| compound | system | functional | remark | transition level above valence band of GaAs (-1/-2) [eV] |
|---|---|---|---|---|
| near-interfacial As vacancy in the Al₂O₃/GaAs(001) heterostructure (Ga-terminated substrate) | 1.7 Å inside GaAs from interface 1, the cation-terminated top GaAs (001) surface capped by Al₂O₃ | HISS | one site in one model; one charge is only metastable; the defect moves or rebonds away from this site; includes a wider rearrangement of the stack; the same calculation in HSE06 missed its lab check | 2.42 |